Calculated properties

At the LAK on r2SCAN geometries level, an O atom (bonded to 3 In and 1 Ga; 3.36 Å from the defect) at interstitial H (charge +1; as a hydroxyl; nearest metals In at 2.6 Å, In at 2.7 Å, In at 2.7 Å, In at 3.0 Å and Ga at 3.0 Å) in a-In-Ga-O (cation ratio In:Ga = 1:1) (remark: such values missed their lab check; a learned potential made the glass; includes a lasting rearrangement of the glass) shows a nuclear quadrupole coupling constant C_Q of ¹⁷O of 3.13 MHz. According to HSE06 on r2SCAN geometries, an O atom (bonded to 1 In, 1 Ga and 1 Zn at 1.79 to 2.10 Å) in a-InGaZnO4 model prepared by cooling at 3 K/ps (defect-free, quenched sample 3) (remark: such values missed their lab check; a learned potential made the glass) has a nuclear quadrupole coupling constant C_Q of ¹⁷O of 4.94 MHz. At the LAK on r2SCAN geometries level, an O atom (bonded to 1 Ga and 3 Zn; 2.98 Å from the defect) at an O vacancy (charge 0; the missing O was bonded to 2 Ga and 1 Zn; nearest metals Ga at 1.4 Å, Ga at 1.6 Å, Zn at 1.7 Å, Zn at 3.3 Å and Zn at 3.4 Å) in a-Ga-Zn-O (cation ratio Ga:Zn = 1:5) (remark: such values missed their lab check; a learned potential made the glass; the sign means little, as η is near 1) shows a nuclear quadrupole coupling constant C_Q of ¹⁷O of -1.79 MHz. At the LAK on r2SCAN geometries level, an O atom (bonded to 3 In and 1 Ga; 2.76 Å from the defect) at interstitial H (charge -1; as a hydroxyl; nearest metals In at 2.7 Å, In at 2.7 Å, In at 2.7 Å, Ga at 2.8 Å and In at 3.2 Å) in a-In-Ga-O (cation ratio In:Ga = 3:1) (remark: such values missed their lab check; a learned potential made the glass; metals trap two of the electrons, and in HSE06 such forms are almost never as stable as charge +1; includes a lasting rearrangement of the glass) shows a nuclear quadrupole coupling constant C_Q of ¹⁷O of 2.44 MHz. At the HSE06 on r2SCAN geometries level, an O atom (bonded to 2 In and 2 Zn; 3.31 Å from the defect) at interstitial H (charge +1; as a hydroxyl; nearest metals Zn at 2.3 Å, Zn at 2.4 Å, Zn at 2.8 Å, In at 2.9 Å and Zn at 2.9 Å) in non-crystalline In–Ga–Zn oxide with [In]:[Ga]:[Zn] = 4:2:3 (remark: such values missed their lab check; a learned potential made the glass) shows a nuclear quadrupole coupling constant C_Q of ¹⁷O of 2.45 MHz. According to LAK on r2SCAN geometries, an O atom (bonded to 2 In and 2 Zn; 3.26 Å from the defect) at an O vacancy holding one H (charge -1; as H on metal; the missing O was bonded to 3 In; nearest metals In at 2.1 Å, In at 2.1 Å, In at 2.2 Å, Ga at 3.3 Å and In at 3.3 Å) in non-crystalline In–Ga–Zn oxide with [In]:[Ga]:[Zn] = 2:1:2 (remark: such values missed their lab check; a learned potential made the glass; metals trap two of the electrons, and in HSE06 such forms are almost never as stable as charge +1) has a nuclear quadrupole coupling constant C_Q of ¹⁷O of 3.24 MHz. At the HSE06 on r2SCAN geometries level, an O atom (bonded to 2 Ga and 1 Zn; 3.04 Å from the defect) at an O vacancy holding two H (charge 0; as two H on metals; the missing O was bonded to 2 Ga and 1 Zn; nearest metals Ga at 1.7 Å, Zn at 2.0 Å, Ga at 2.0 Å, Ga at 3.1 Å and In at 3.4 Å) in non-crystalline In–Ga–Zn oxide with [In]:[Ga]:[Zn] = 1:3:2 (remark: such values missed their lab check; a learned potential made the glass) shows a nuclear quadrupole coupling constant C_Q of ¹⁷O of 5.82 MHz. At the LAK on r2SCAN geometries level, an O atom (bonded to 3 In and 1 Zn; to 4 In without the defect; 3.51 Å from the defect) at interstitial H (charge +1; as a hydroxyl; nearest metals In at 2.5 Å, In at 2.7 Å, In at 2.7 Å, Zn at 2.8 Å and Zn at 2.9 Å) in a-In-Zn-O (cation ratio In:Zn = 1:1) (remark: such values missed their lab check; a learned potential made the glass; includes a lasting rearrangement of the glass) shows a nuclear quadrupole coupling constant C_Q of ¹⁷O of 2.27 MHz.